1. Ca₂PdCl₈ (C2/m): r2SCAN+rVV10 volume 25.9 Å³/atom
2. BaYPt₂ (P4/mmm): DFT (r2SCAN) volume 24.4 Å³/atom
3. GdMgFe₂O₆ (P1): r2SCAN+U volume 10.6 Å³/atom
4. ordered GaSb₀.₇₅As₀.₂₅ (P4̄3m): r2SCAN+rVV10 volume 26.9 Å³/atom
5. YScGa (Pnma): DFT (r2SCAN) volume 24.0 Å³/atom
6. Cm₂WN₄ (Fddd): DFT (r2SCAN) volume 15.7 Å³/atom
7. Rh₄PdIn₅ (P4/mmm): DFT (r2SCAN) volume 16.6 Å³/atom
8. Mg₃Ti₂Al₁₈ (Fd3̄m): DFT (r2SCAN) volume 17.1 Å³/atom
9. Mg₂Pd₈Bi (C2/m): DFT (r2SCAN) volume 16.0 Å³/atom
10. Nb₅Cu₄Ge₄ (I4/m): DFT (r2SCAN) volume 15.0 Å³/atom
11. MgIrPdIn (F4̄3m): DFT (r2SCAN) volume 16.1 Å³/atom
12. CaIr₂ (P6₃/mmc): DFT (r2SCAN) volume 17.7 Å³/atom
13. MnSbO2(PO4) (Pbcn): r2SCAN+U volume 10.7 Å³/atom
14. ordered Na₀.₇₅Li₀.₂₅AgF₂ (C2/m): DFT (r2SCAN) volume 12.7 Å³/atom
15. Co₂Ni₆Pt (C2/m): DFT (r2SCAN) volume 11.2 Å³/atom
16. Mn₄Ge₂CN (P3̄m1): DFT (r2SCAN) volume 12.1 Å³/atom
17. Ir₃Zn₈ (C2/m): DFT (r2SCAN) volume 13.6 Å³/atom
18. LaScSi (P4/nmm): DFT (r2SCAN) volume 25.6 Å³/atom
19. CuPtS₄ (C2/c): r2SCAN+rVV10 volume 21.7 Å³/atom
20. YCoSiN (P4/nmm): DFT (r2SCAN) volume 13.5 Å³/atom
21. Sc₃MgFe₈ (R3m): DFT (r2SCAN) volume 14.6 Å³/atom
22. Ti₆WAl₅ (Cmmm): DFT (r2SCAN) volume 16.1 Å³/atom
23. RbSnSbTe₃ (P2₁/m): r2SCAN+rVV10 volume 37.9 Å³/atom
24. Mg₂Pd (I4/mcm): DFT (r2SCAN) volume 18.8 Å³/atom